DFT-HSE06 gives a Si dangling bond (backed by two Si and one Ge, a model of the Pb1 centre) with added O near the interface of SiO2 on strained Si0.75Ge0.25(001), lattice-matched in-plane to Si (at a depth of 1.0 Å in the Si0.75Ge0.25 from interface 1) (remark: one site in one model; the passivant also bonds to other atoms; its rebonding leaves an atom further out short of a bond; its depth differs with its charge; this method missed its lab check) an isotropic Ge-73 hyperfine coupling constant of the atom with the largest spin density, charge state 0 of -129.0 MHz.